trigonal ordered Hf0.25Zr0.75Sb0.5P0.5 (P3m1), neutral Hf-site vacancy, 32 atoms per supercell, pure elements as reference by MS-PBEl (remark: doubtful: it includes the strain energy of another functional's geometry) -> formation enthalpy 3.31 eV
cubic Sn3SrBa4O12 (Im-3m), neutral O-site vacancy (next to 1 Sn), 40 atoms per supercell, pure elements as reference by r2SCAN -> formation enthalpy -0.29 eV
InAuAs2 (C2/m), neutral In-on-As antisite, 36-atom cell, from the pure elements by PET-OMAD-S (machine-learned potential) -> formation enthalpy 0.50 eV
HfGaS (P4/nmm), neutral Ga vacancy, 24-atom cell, from the pure elements by PET-MAD-S 1.6 (machine-learned potential) -> formation enthalpy 1.77 eV
tetragonal Al3CuNi4 (P4/mmm), neutral Cu-site vacancy, 32 atoms per supercell, pure elements as reference by r²SCAN+rVV10 -> formation enthalpy 1.36 eV
triclinic SbAuF6 (P-1), neutral Au-site vacancy, 32 atoms per supercell, pure elements as reference by OFR2 (remark: doubtful: it includes the strain energy of another functional's geometry) -> formation enthalpy -0.55 eV
hexagonal GaAuCr4C2 (P-6m2), neutral C-site vacancy, 32 atoms per supercell, pure elements as reference by HSE06 (remark: doubtful: it includes the strain energy of another functional's geometry) -> formation enthalpy 0.51 eV
hexagonal Cr3Nb2Si (P63/mmc), neutral Cr on the Nb site, 36 atoms per supercell, pure elements as reference by PBEsol -> formation enthalpy 1.36 eV
monoclinic WSSe (Pm), neutral S-site vacancy (site 1 of 4), 24 atoms per supercell, pure elements as reference by rev-vdW-DF2 -> formation enthalpy 3.68 eV
hexagonal GaPt2Mg4Si (P-6m2), neutral Pt-site vacancy (next to 3 Ga), 32 atoms per supercell, pure elements as reference by MACE-MPA-0 (machine-learned potential) -> formation enthalpy 3.67 eV
hexagonal BiAuSr (P63/mmc), neutral Sr-site vacancy, 24 atoms per supercell, pure elements as reference by rMS-RPBEl -> formation enthalpy 3.15 eV
orthorhombic AlGaNAs (P2221), neutral Al-site vacancy, 32 atoms per supercell, pure elements as reference by PBEsol -> formation enthalpy 2.11 eV
Pt3GaO8 (R-3m), neutral Ga-on-Pt antisite, 24-atom cell, from the pure elements by rVV10 -> formation enthalpy -2.14 eV
trigonal ordered In0.25Al0.75As0.125Sb0.875 (P3m1), neutral Sb on the In site (next to 3 As and 1 Sb), 48 atoms per supercell, pure elements as reference by MACE-MPA-0 (machine-learned potential) -> formation enthalpy 1.13 eV
tetragonal Sn2Ni9Sb (I4/mmm), neutral Sn-site vacancy, 48 atoms per supercell, pure elements as reference by LDA (remark: doubtful: it includes the strain energy of another functional's geometry) -> formation enthalpy 3.63 eV
monoclinic BiLaO3 (P21/c), neutral La-site vacancy, 40 atoms per supercell, pure elements as reference by LDA (remark: doubtful: it includes the strain energy of another functional's geometry) -> formation enthalpy 9.36 eV